| Formula | Space group | System | Functional | Remark | Result |
|---|---|---|---|---|---|
| rock-salt PbSe | Fm-3m | Sn on Se's site | HSE | spin-orbit coupling matters here, and is left out; a lower state may be missing; this method missed its lab check | E(4+/2-) - E_VBM 0.34 eV; E_CBM - E(4+/2-) 0.38 eV |
| tetragonal strontium titanate | I4/mcm, no. 140 | vanadium replacing Ti, μ_tot(q = +1) = 0 μB, μ_tot(q = 0) = 1 μB | HISS | depends on the cell's size; may include a distortion of the host itself; this method missed its lab check | E(1+/0) - E_VBM 1.91 eV; E_CBM - E(1+/0) 2.15 eV |
| gallium nitride (GaN) | - | P–Mg complex (P_N–Mg_Ga), minimum-energy configuration at every charge state | HSE | the pair may not be bound; not checked against measurements | E(0/1-) - E_VBM 1.09 eV; dε(0/-1)/dP, referenced to the VBM 3 meV/GPa; rate of change with pressure of EC − ET for the (0/-1) level 35 meV/GPa |
| 4H-SiC | P63mc | O on C's site next to S on C's site, in its lowest form at each charge | DD-r2SCAN | its two charges lie on unlike sites or axes; not checked against measurements | E(1+/0) - E_VBM 3.07 eV; dε(+1/0)/dP, referenced to the VBM 20 meV/GPa; rate of change with pressure of EC − ET for the (+1/0) level -17 meV/GPa |
| silicon (Si) | - | N–C complex (N_Si–C_Si), μ_tot(q = 0) = 1 μB, μ_tot(q = -1) = 0 μB | HSE | - | E(0/1-) - E_VBM 0.58 eV; E_CBM - E(0/1-) 0.56 eV |
| diamond (carbon) | - | substitutional Pd dopant (Pd_C), μ_tot(q = +2) = 0 μB, μ_tot(q = +1) = 1 μB | DD-r2SCAN | - | E(2+/1+) - E_VBM 1.06 eV; E_CBM - E(2+/1+) 4.52 eV |
| α-bismuth selenide | - | interstitial Au (Au_i) | DD-RSH-CAM + a hydrogenic model with r2SCAN's band mass | a lower state may be missing; spin-orbit coupling matters here, and is left out; less sure for a partly filled d or f shell; this method missed its lab check | E(1+/0) - E_VBM 0.75 eV; E_CBM - E(1+/0) 0.00 eV |
| cristobalite-like germanium diselenide | I-42d, no. 122 | Te replacing Se (Te_Se) | DD-RSH-CAM | - | E(1+/0) - E_VBM 0.34 eV; E_CBM - E(1+/0) 2.51 eV; E(0/2-) - E_VBM 2.43 eV; E_CBM - E(0/2-) 0.43 eV |
| rutile GeO2 | P42/mnm | As on Ge's site next to As on Ge's site, in its lowest form at each charge | r²SCAN | the pair may not be bound; its two charges lie on unlike sites or axes; not checked against measurements | E(2+/0) - E_VBM 2.19 eV; dε(+2/0)/dP, referenced to the VBM 31 meV/GPa; rate of change with pressure of EC − ET for the (+2/0) level 21 meV/GPa |
| Ga-for-Sn substitution in suspended single-layer SnSe with puckered (phosphorene-like) structure | - | - | dielectric-dependent range-separated hybrid r2SCAN | one charge is never the lowest in HSE06 (negative U); such values missed their lab check | E(1+/0) - E_VBM 1.09 eV; E_CBM - E(1+/0) 1.10 eV; (+1/0) charge transition level relative to the vacuum level -4.00 eV; E(0/1-) - E_VBM 1.02 eV; E_CBM - E(0/1-) 1.17 eV; (0/-1) charge transition level relative to the vacuum level -4.06 eV |
| HZO (HfZrO4) | Cmmm, no. 65 | interstitial Pd (Pd_i) | r2SCAN with HSE06 band edges | a lower state may be missing; less sure for a partly filled d or f shell; a charge may not be stable; the host's gap may be too narrow | E(2+/1+) - E_VBM 2.60 eV; E_CBM - E(2+/1+) 2.70 eV; E(1+/0) - E_VBM 2.80 eV; E_CBM - E(1+/0) 2.50 eV |
| zinc telluride (ZnTe) | - | Zn vacancy (V_Zn), minimum-energy configuration at every charge state | HSEsol | the spin is unsure; not checked against measurements | E(0/1-) - E_VBM 0.21 eV; dε(0/-1)/dP, referenced to the VBM -106 meV/GPa; rate of change with pressure of EC − ET for the (0/-1) level 207 meV/GPa |